Simulation summary

Formula; Symmetry; System; Theory; Remark; Seebeck coefficient at 900 K and a carrier concentration of 1e+18 cm⁻³ [μV/K]; Seebeck coefficient at 900 K and a carrier concentration of 1e+19 cm⁻³ [μV/K]; Seebeck coefficient at 900 K and a carrier concentration of 1e+20 cm⁻³ [μV/K]; Seebeck coefficient at 900 K and a carrier concentration of 1e+21 cm⁻³ [μV/K]
sodium bifluoride; R-3m; holes; HSE06 with spin–orbit coupling; -; 923; 725; 527; 329
La2MoO6; I41/acd; electrons; HSE06 with spin–orbit coupling; -; -771; -573; -375; -183
monoclinic lanthanum tantalate; P21/c; conduction-band electrons; r2SCAN with spin–orbit coupling; -; -765; -567; -369; -174
InSe3; P1; holes; r2SCAN with spin–orbit coupling; The undoped crystal's own electrons and holes change the coefficient by 10 μV/K or more up to 10¹⁹ per cm³ at 900 K, and the second set's often at heavier doping and lower temperature too. Those values, of which some even have their sign reversed, hang on the gap, and on giving electrons and holes the same relaxation time. r2SCAN usually makes a gap too narrow. HSE06 gives these bands a gap of 1.40 eV; -40; 510; 348; 158